[EAM (force field)] Ni₃Fe(100) in Pmmn, #59, 6.1 Å thick: γ_surf = 1.57 J/m²
[rSCAN] Si₆Ge₅Sn in P1, #1, neutral V_{Si} defect (site 4 of 6), relative to the pure elements, supercell of 24 atoms (remark: doubtful: it includes the strain energy of another functional's geometry): E_form = 2.05 eV
[DFT-r2SCAN] WZ gallium arsenide(112̄0), 10.2 Å thick: ⟨d_NN⟩ = 2.431 Å, slab thickness d between the centres of the outermost atoms = 8.387 Å, minimum interatomic distance = 2.399 Å
[rev-vdW-DF2] ordered Sn₀.₅Ge₀.₅S in Pmc2₁, #26, sheet, 1L (remark: doubtful): m_e* = 1.08 m0
[LAK] tantalum pentoxide in Cmmm, #65 (remark: doubtful: it includes the strain energy of another functional's geometry): enthalpy of formation = -3.21 eV atom⁻¹ [expt.: Ta2O5 (β, orthorhombic): formation enthalpy -2045.3 kJ/mol]
[PBE+D3(BJ)] Bi₂PCl₂I in Pmn2₁, #31, sheet, 2 monolayers: ⟨d_NN⟩ = 2.745 Å, height difference Δz between the highest and lowest atoms = 19.43 Å, average interlayer spacing = 10.96 Å
[DFT-PBE] ordered Cd₀.₅Hg₀.₅Te(112̄0) in P3m1, #156, 6.9 Å thick: electron affinity (EA) = 3.69 eV
[DFT-PBE] ordered AlP₀.₂₅As₀.₇₅ in Pmm2, #25, neutral P_{Al} defect (next to 4 As), 32-atom supercell: average outward displacement of the defect's nearest neighbors = 0.060 Å, maximum atomic displacement in the host lattice = 0.066 Å
[PW91] HfZrC2 in P-6m2, (11-20) surface, 10.0 Å film: density of states within about 0.2 eV of the Fermi energy = 0.396 states/eV per atom
[DFT-PBEsol] W₂Re(001) in Fmmm, #69, 6.6 Å thick: WF = 4.94 eV
[DFT-PBE] PtPd₂NiSi₄ in Pm, #6, neutral V_{Pd} defect (next to 2 Pd, 2 Pt and 6 Si), 32-atom supercell: density of states within about 0.4 eV of the Fermi energy = 0.298 states/eV per atom
[DFT-PBE] hafnium germanate in Cmmm, #65, neutral V_{Ge} defect, 24-atom supercell: total magnetic moment per cell = 4 Bohr magnetons, maximum spin magnetic moment on a single atom = 0.843 Bohr magnetons
[MEAM (force field)] Li2Mg in Cmcm, (100) surface, 9.8 Å film: γ_surf = 0.51 J/m²
[GLLB-SC] Zn2SeTe in P3m1, neutral Se-on-Zn antisite (next to 1 Se and 3 Te), 36-atom cell: calculated largest energy gap near the Fermi level = 0.795 eV, calculated energy gap between occupied and unoccupied states = 0.795 eV [expt.: undoped ZnSe0.5Te0.5 (alloy, F-43m): band gap 2.3 eV]
[PET-OMat-S (machine-learned potential)] ordered MoS₀.₅Se₁.₅ in P6̄m2, #187, Sb_{Mo} defect (site 1 of 3), substitution level 1/12 (remark: doubtful: it includes the strain energy of another functional's geometry): substitution energy = 4.49 eV
[DFT-PBE] titanium monosilicide, (010) film, ≈8 Å thick, Ti → Mo substitution at the outermost Ti sites: WF = 4.20 eV
[DFT-PBE] wurtzite cadmium telluride, Bi_{Te} defect, doped with 5.56% bismuth and biaxially strained by -3% in the (0001) plane: unit-cell edge length a = 4.535 Å, lattice parameter c = 7.882 Å, average distance from the dopant site to its 4 nearest neighbors = 2.853 Å, lattice volume change on a per-atom basis = 0.559 %
[rSCAN] ordered Ge₀.₅Si₀.₅O₂(010) in Cmmm, #65, 15.3 Å thick: calculated VBM–CBM gap = 2.68 eV
[DFT-r2SCAN] Ta₃WN₄ in Imm2, #44: unit-cell edge length a = 2.930 Å, b = 11.51 Å, lattice parameter c = 5.058 Å, volumetric mass density = 15.24 g/cm3, ⟨d_NN⟩ = 2.212 Å, minimum interatomic distance = 2.206 Å
[PBE+D3] ordered Zn₀.₂₅Cd₀.₇₅Te₀.₂₅Se₀.₅S₀.₂₅ in Cm, #8 (remark: doubtful: it includes the strain energy of another functional's geometry): enthalpy of formation = -0.59 eV atom⁻¹
[DFT-PBE] Ba₂LaNbO₆(010) in C2/m, #12, 12.3 Å thick: calculated VBM–CBM gap = 2.48 eV
[HSE06@PBE] ferroelectric orthorhombic hafnium oxide(100), 5.3 Å thick: calculated VBM–CBM gap = 5.88 eV [expt.: bulk HfO2 (amorphous): band gap 5.7 eV (electron energy loss spectroscopy)]
[DFT-PBE] ordered Ge₀.₇₅Si₀.₂₅ in P3m1, #156, neutral V_{Ge} defect (site 5 of 6), 32-atom supercell: calculated energy gap between occupied and unoccupied states = 0.000 eV
[DFT (LDA)] Ni₆GaSi in P4/mmm, #123: calculated VBM–CBM gap = 0.00 eV